tetragonal GeO2, Zn dopant on a Ge site, total magnetic moment 1 μB for q = -1 and 0 μB for q = -2 by HISS + one-dimensional multiphonon theory with HSE06 coupling (remark: other routes probably dominate; such values missed their lab check badly, and real capture can be far faster) -> hole capture cross section by direct multiphonon emission at 300 K for the defect in charge state -2 1.7e-22 cm²
amorphous Ga-Zn mixed oxide with a molar Ga-to-Zn ratio of 1:2, Zn atom (neighbours O at 1.95, 2.00 and 2.32 Å; H at 1.56 Å; nearest metal Zn at 2.77 Å; 1.56 Å from the defect) at an O vacancy holding one H (charge -1; as H on metal; the missing O was bonded to 1 Ga and 2 Zn; nearest metals Zn at 1.5 Å, Ga at 1.6 Å, Zn at 1.9 Å, Ga at 3.2 Å and Zn at 3.2 Å) by r²SCAN ΔSCF (remark: not checked against measurements; a learned potential made the glass; metals trap two of the electrons, and in HSE06 such forms are almost never as stable as charge +1; without the cell's charged background, about 0.2 eV higher per unit of positive charge) -> zinc 2p core-level binding energy minus its mean value in the film without defects -0.08 eV
Re grain-boundary diffusion in the (11-21)[1-100] symmetric tilt GB of HCP Ru by r2SCAN (remark: this method missed its lab check) -> total activation energy for diffusion along [1-100] 3.35 eV, total activation energy for diffusion along [11-2-6] 3.41 eV, change in diffusion activation energy from bulk to boundary (direction of lowest activation energy) -1.95 eV, segregation-corrected activation energy difference, Qgb + E_seg − Q_bulk (easiest direction) -1.99 eV
MgO [Fm-3m], B on Mg's site next to F on O's site, charge -1, spin 1/2, about Cs symmetry, nucleus: O with 6 Mg at 2.09 to 2.13 Å, 3.02 Å from the atom with the most spin, mean of 2 alike by r²SCAN on HSE06 geometries -> ¹⁷O quadrupolar coupling constant CQ 0.34 MHz, atomic spin population (Voronoi partitioning) 0.012 electrons
CH3CHO* dissociation to CH3CO* + H* at the (111) surface of platinum by harmonic transition-state theory on rev-vdW-DF2 (remark: this method missed its lab check on barriers) -> log10(k1/s⁻¹), forward step, T = 200 °C 12.4, log10(k1/s⁻¹), forward step, T = 300 °C 12.4, log10(k1/s⁻¹), forward step, T = 400 °C 12.5, base-10 logarithm of the per-site reverse rate constant in s⁻¹ at 300 °C and unit coverages 2.7, common logarithm of the reaction probability per molecule striking the surface from the gas at 300 °C -0.9
TS for ligand exchange between RhF6 and SiH3N(CH3)2 in the gas phase giving Rh(N(CH3)2)F5 + SiH3F, 2S+1 = 4 by ωB97X-D3(BJ) -> length of the breaking Rh–F bond 2.42 Å, breaking-bond Rh-F MBO 0.18, length of the breaking Si–N bond 2.73 Å, breaking-bond Si-N MBO 0.09, incipient Rh–N bond distance 2.89 Å, Mayer bond order of the forming Rh-N bond 0.13
amorphous Ga-Zn mixed oxide with a molar Ga-to-Zn ratio of 2:1, Ga atom (bonded to 4 O; 3.22 Å from the defect) at an O vacancy (charge 0; the missing O was bonded to 2 Ga and 1 Zn; nearest metals Ga at 1.7 Å, Zn at 1.7 Å, Ga at 2.4 Å, Ga at 3.2 Å and Ga at 3.5 Å) by LAK on r²SCAN geometries (remark: such values missed their lab check; a learned potential made the glass) -> nuclear quadrupole coupling constant C_Q of ⁷¹Ga 15.8 MHz
(101) surface of α-cristobalite SiO2 with 4.9 Q³ silanols per nm², reaction O-GaEt2* + H2 → O-GaHEt* + C2H6 (co-reactant's ligand exchange; following O-H* + GaEt3 → O-GaEt2* + C2H6; the grafted Ga is bonded to one O and one OH of the surface), computational cell spanning 1.63 nm^2 by HSE06-D3(BJ)//r²SCAN+rVV10 with a ωB97M-V cluster correction (remark: not checked against measurements) -> reactant Ead (negative for exothermic adsorption) -0.08 eV, reaction energy with reactants and products at infinite separation -0.42 eV, reaction energy from isolated reactants to adsorbed products (before desorption) -0.69 eV, energy required to desorb the gaseous product 0.27 eV